Computed values

Calculations on Na2HgMnCl6 (sodium mercury manganese chloride) (#146) with vdW-DF-cx (remark: doubtful) yield a hole conductivity effective mass (directional harmonic mean) of 1.264 m0.

Calculations on MoAu3Te4 (P-43m) (on the lattice of MoCu3Te4) with hybrid DFT (HSE06) yield a density of electronic states g(E) within roughly 0.2 eV on either side of the Fermi level of 0.165 states/eV per atom, a spin polarization around the Fermi energy of 80.72 % and a maximum site-projected spin moment of 1.395 Bohr magnetons.

With MVS, we obtain for Na3Ba3Sb2Bi (P-62m) (+2.4% shear strain between [11-20] and [0001]) an electron effective mass of 0.35 m0.

Calculations on Cd2SnGeAs4 (I-42m) (+1.5% shear strain between [110] and [001]) with DFT (PBEsol) yield a calculated energy gap of 0.00 eV.

With DFT (PBEsol), we obtain for CsTl2TaSe4 (I-42m) a formation energy of -0.71 eV per atom.

With DFT (PBEsol), we obtain for intermetallic Mn5Co (#189) a volume of 10.2 Å3/atom.

With BLYP, we obtain for intermetallic LiMgIr4Sn4 (#25) (-1.5% biaxial strain in the (001) plane) a density of electronic states g(E) within roughly 0.2 eV on either side of the Fermi level of 0.394 states/eV per atom.

Calculations on BaMgNH (#186) with DD-r2SCANH yield an absorption edge at α = 10 μm⁻¹ of 3.312 eV, a reflectivity R(λ = 589 nm) of 17.19 %, a refractive index at 589 nm of 2.417, an imaginary part of the refractive index at 589 nm of 0.000, a refractive index at 193 nm of 1.901 and an imaginary part of the refractive index at 193 nm of 1.309.

With hybrid DFT (HSE06), we obtain for La2YBiTe2 (lanthanum yttrium bismuth telluride) (#44) (-2.4% uniaxial strain along [001]) a calculated energy gap of 0.00 eV.

With DFT (r2SCAN), we obtain for intermetallic TiMo4Cu (#216) (remark: without LO-TO splitting) a highest optical phonon frequency at Γ of 327 1/cm.

With EAM (force field), we obtain for intermetallic PtCu15 (#187) a volume of 11.9 Å3/atom.

Calculations on BaCaRu2O6 (barium calcium ruthenium oxide) (#31) (at 7.5 GPa) with DFT (r2SCAN) yield a volume of 11.7 Å3/atom.

Calculations on LiBa2AuAs2 (lithium barium gold arsenide) (#187) with N12 yield a density of electronic states g(E) within roughly 0.2 eV on either side of the Fermi level of 0.025 states/eV per atom, a shear modulus (VRH average) of 29.89 GPa, a Young's modulus (Voigt–Reuss–Hill average) of 73.45 GPa, an elastic stiffness coefficient c11 of 98.41 GPa, an elastic stiffness coefficient c12 of 29.59 GPa and an elastic stiffness coefficient c13 of 24.13 GPa.

Calculations on As2SO2 (#5) (+1.5% biaxial strain in the (001) plane) with r2SCAN+D3(BJ) yield a hole conductivity effective mass (directional harmonic mean) of 0.983 m0, an elastic strain energy of 1.904 meV atom⁻¹ and a mean in-plane stress (negative in compression) of 1.193 GPa.

With DFT (r2SCAN), we obtain for Ba2SrY3Ag3Sn3 (Imm2) a volume of 29.5 Å3/atom.

Calculations on Ti2MnPt2CuSn2 (#115) with DFT (PBEsol) yield an elastic stiffness coefficient c13 of 127.8 GPa, an elastic stiffness coefficient c33 of 170.4 GPa, an elastic stiffness coefficient c44 of 58.19 GPa, a maximum site-projected spin moment of 2.261 Bohr magnetons, a Poisson's ratio νH in the Hill approximation of 0.353 and a longitudinal sound speed in the polycrystalline material of 4.304 km/s.

With rigid-ion Morse (force field), we obtain for Ba3CaGe2O8 (#164) a shear modulus (VRH average) of 39.13 GPa, a Young's modulus (Voigt–Reuss–Hill average) of 98.80 GPa, an elastic stiffness coefficient c11 of 119.6 GPa, an elastic stiffness coefficient c12 of 44.38 GPa, an elastic stiffness coefficient c13 of 31.08 GPa and an elastic stiffness coefficient c33 of 176.9 GPa.

Calculations on intermetallic FeCo10Ni (#25) (at 15 GPa) with DFT (PBEsol) yield a longest center-to-vertex distance in the Co coordination polyhedron of 2.425 Å and a volumetric strain of -5.491 %.

Calculations on LaSO (#64) (-3.6% biaxial strain in the (010) plane) with DFT (r2SCAN) (remark: doubtful) yield a hole conductivity effective mass (directional harmonic mean) of 1.062 m0.

With DFT (LDA), we obtain for intermetallic TiAg (#221) (remark: doubtful) a magnetic moment of 0.42 μB/atom.

Calculations on Ga2AlPSe3 (Cm) with DFT (PBEsol) yield a hole conductivity effective mass (directional harmonic mean) of 0.772 m0.

Calculations on La2NiCdO6 (lanthanum nickel cadmium oxide) (#146) (R3 order with 43% unlike pairs) with DFT (r2SCAN) yield a volume of 13.0 Å3/atom.

With DFT (PBEsol), we obtain for CaTiP2O8 (C2/m) a formation energy of -2.78 eV per atom.

Calculations on intermetallic Hf4CuAl (#123) with AM05 (remark: doubtful: it includes the strain energy of another functional's geometry) yield a formation energy of -0.18 eV per atom.